Calculated properties

HfNi6Si6 (10-11) [P6/mmm, No. 191], 7.4 Å film
functional: DFT-PBEsol
surface energy: 1.93 J/m^2

Ba5Hf4S13 [I4/mmm, No. 139], rubidium on the barium site (Rb_Ba) (site 2 of 3), 1 in 10
functional: TM
remark: doubtful: the moment doesn't fit the electron count, so bands are partly filled on this k-mesh
net spin magnetization integrated over the cell: 0.547 μB
highest spin moment of any atom: 0.043 μB

ordered CuGaS1.5Te0.5 [C2, No. 5], lead on the gallium site (Pb_Ga), 1 in 8
functional: DFT (LDA)
remark: doubtful: it includes the strain energy of another functional's geometry
ΔE_sub: 1.63 eV

GaAl6As6Sb [R3m], neutral Sb-on-As antisite (site 1 of 6), 42-atom cell, from the pure elements
functional: DFT (r2SCAN)
energy of formation: 0.65 eV

La6Ga2NO [I4/mmm, No. 139]
functional: mTASK
DOS within ~0.4 eV of E_F: 0.409 states/eV per atom

ordered Hf0.5Zr0.5SSe [C2/m, No. 12], two-dimensional crystal, 5 layers
functional: r2SCAN+D3(BJ)
cleavage energy: 0.35 J/m^2

Y4SiSe3 [I4/mmm, No. 139]
functional: MACE-MPA-0 (machine-learned potential)
ΔH_f: -1.61 eV/atom

Ni2Cu4Al (11-20) [R3m, No. 160], 3.8 Å film
functional: DFT-PBEsol
DOS within ~0.2 eV of E_F: 0.828 states/eV per atom
highest spin moment of any atom: 0.625 μB